Computed values

Task: estimate the PBEsol on r2SCAN+rVV10 geometries result for an isolated slab with 8 metal-atom layers built from bulk ferroelectric Pca21 ZrO$_{2}$ in the (011) orientation (bulk P along [001], H$_{2}$O surface density of 5 per 38 Å² on each of the two faces) (remark: the same calculation in r2SCAN+rVV10 missed its lab check; includes the effect of the field from its faces' net charge; rough, as the bare film leaves this phase).
Answer: E$_{ads}$ per H$_{2}$O on the clean slab (negative if exothermic) -0.918 eV

Q: What does r2SCAN+rVV10 give for a slab model of the cubic HfO$_{2}$ (111) surface (Fm-3m, free-standing, 5 cation layers) (with 4 adsorbed H$_{2}$O per face in a 44 Å² surface unit cell) (remark: this method missed its lab check; the film left that phase as it relaxed, and what it became depends on the search; the bare film was held to its symmetry)?
A: The E$_{ads}$ per H$_{2}$O on the clean slab (negative if exothermic) is -1.271 eV.

Q: What does one-shot HSE06 on r2SCAN+rVV10 orbitals and geometries give for an isolated slab with 6 metal-atom layers built from bulk ferroelectric Pca21 Hf$_{0.5}$Zr$_{0.5}$O$_{2}$ in the (001) orientation (polar c axis, layer-by-layer Hf/Zr ordering, coverage of 2 H$_{2}$O on each face with 1 H⁺ relocated from the positive to the negative face, both per 26 Å²) (remark: not checked against measurements; rough, as the bare film leaves this phase)?
A: The total adsorption energy E$_{ads}$ of H$_{2}$O per cell, referenced to the clean film (negative = exothermic) is -5.020 eV.